Computed values

When CrPS4 in C2/m is calculated with rev-vdW-DF2 (remark: doubtful), the hole eff. mass (directional harmonic avg.) is 1.150 m_e.
We ran PBE+D3(BJ) on In₂GaAlO₆ in #146 and found that its hole eff. mass (directional harmonic avg.) is 1.689 m_e and its formation energy referenced to the R3 phases of In$_{3}$AlO$_{6}$ and Ga$_{3}$AlO$_{6}$ is 7.519 meV per atom.
When S$_{4}$Se$_{4}$Sn$_{3}$Ti in R3m is calculated with DFT (r2SCAN), the hole eff. mass (directional harmonic avg.) is 0.707 m_e.
When TlBiSeTe in R3m is calculated with optB88-vdW (remark: doubtful: the gap is so narrow that the bands may be inverted), the hole eff. mass (directional harmonic avg.) is 0.107 m_e.
When HfO$_{8}$Sn$_{2}$Ti in P3m1 is calculated with DFT-PBE (remark: doubtful), the hole eff. mass (directional harmonic avg.) is 3.958 m_e.
We ran r²SCAN+D3(BJ) on a two-dimensional crystal of Sb$_{2}$Se$_{3}$ in Pnma (2-layer slab) and found that its hole eff. mass (directional harmonic avg.) is 0.724 m_e.
We ran PBE+D3 on CdCl$_{4}$Li$_{2}$ in Fd$\bar{3}$m and found that its hole eff. mass (directional harmonic avg.) is 1.464 m_e, its Voigt–Reuss–Hill shear modulus is 9.42 GPa, its VRH-averaged elastic modulus E is 25.81 GPa, its elastic stiffness coefficient c$_{11}$ is 37.45 GPa, its elastic stiffness coefficient c$_{12}$ is 31.19 GPa and its elastic stiffness coefficient c$_{44}$ is 18.86 GPa.
When In2Ga3AlAsP5 in P1 is calculated with DFT-PBE, the hole eff. mass (directional harmonic avg.) is 0.182 m_e and the formation energy referenced to the C2 phases of In$_{2}$Ga$_{3}$AlAs$_{6}$ and In$_{2}$Ga$_{3}$AlP$_{6}$ is 4.304 meV per atom.
We ran DFT (r2SCAN) on Ga$_{3}$InN$_{4}$ in Cm and found that its hole eff. mass (directional harmonic avg.) is 0.430 m_e.
When Sb8Te4SeS7 in Pm is calculated with DFT (LDA), the hole eff. mass (directional harmonic avg.) is 0.522 m_e.
When ScGaP2O8 in P-4 is calculated with DFT-PBEsol (remark: doubtful), the hole eff. mass (directional harmonic avg.) is 5.693 m_e.
When Ge$_{3}$N$_{8}$Sn$_{3}$ in P$\bar{6}$ is calculated with PW91 (remark: doubtful), the hole eff. mass (directional harmonic avg.) is 2.376 m_e.
We ran DFT-PBE on Al$_{8}$GaInP$_{10}$ in Pm and found that its hole eff. mass (directional harmonic avg.) is 0.372 m_e and its formation energy referenced to the R3m phases of GaAl$_{4}$P$_{5}$ and InAl$_{4}$P$_{5}$ is -0.877 meV per atom.
When a sheet of PtSnMoSe6 in R3 (2 layers) is calculated with rev-vdW-DF2 (remark: doubtful: the cells may differ in a second way, such as a distortion that only some of them made, so their differences needn't come from the stated change), the hole eff. mass (directional harmonic avg.) is 1.003 m_e.
When BeHgSe$_{2}$Te$_{2}$Zn$_{2}$ in Pmm2 is calculated with DFT-PBE (remark: doubtful), the hole eff. mass (directional harmonic avg.) is 0.542 m_e.
We ran DFT-PBE on CdPbSSe in R3m and found that its hole eff. mass (directional harmonic avg.) is 0.469 m_e.
We ran PBE+D3 on AgCuIn$_{2}$Se$_{8}$Zn$_{4}$ in Amm2 and found that its hole eff. mass (directional harmonic avg.) is 0.131 m_e and its formation energy referenced to the I$\bar{4}$2m phases of CuZn$_{2}$InSe$_{4}$ and AgZn$_{2}$InSe$_{4}$ is 2.414 meV per atom.
When GeN$_{8}$Si$_{4}$Zr in Pm is calculated with GFN1-xTB (tight binding) (remark: doubtful), the hole eff. mass (directional harmonic avg.) is 2.278 m_e.
We ran PBE+D3 on Bi$_{2}$S$_{3}$Sb$_{2}$Se$_{2}$Te in Pm (remark: doubtful) and found that its hole eff. mass (directional harmonic avg.) is 0.403 m_e.
We ran MS2 on Bi$_{2}$BrISe$_{2}$ in Pmn2$_{1}$ (remark: doubtful: it relaxed to a cell whose proportions differ from the given one's by over 8%) and found that its hole eff. mass (directional harmonic avg.) is 1.800 m_e and its formation energy referenced to the Pnma phases of BiSeI and BiSeBr is 3.627 meV per atom.
When ScBi3O4Se2 in Amm2 is calculated with DFT-PBEsol, the hole eff. mass (directional harmonic avg.) is 0.678 m_e and the highest Gamma-point phonon wavenumber of the calculated cell is 556.6 cm^-1.
When PtSe2O5 in C2/c is calculated with rVV10 (remark: doubtful), the hole eff. mass (directional harmonic avg.) is 1.039 m_e.
When MoSeTe in P$\bar{3}$m1 is calculated with r²SCAN+D3(BJ), the hole eff. mass (directional harmonic avg.) is 1.137 m_e.
We ran DFT-PBEsol on LiNaO$_{6}$Ta$_{2}$ in R3 (remark: doubtful) and found that its hole eff. mass (directional harmonic avg.) is 2.180 m_e.